Calculated properties

r²SCAN on r²SCAN+rVV10 geometries gives a surface Al atom (bonded to 5 O; 1.4 Å below the adsorbate-free surface's top heavy atom) beside the adsorbed product of the step O-MoF5* + H2O → O-MoF4(OH)* + HF (earlier: MoF6 binds at O-H and loses F as HF) on α-Al2O3 (0001) (hydroxylated, bridging OH: 15.3 nm⁻²) (surface concentration Γ = 0.73 nm⁻²) (remark: the product may have lower forms) a Bader charge of Al (ground state) of 2.50 e and a Bader charge of Al (with the core hole, counting its charge) of 2.96 e.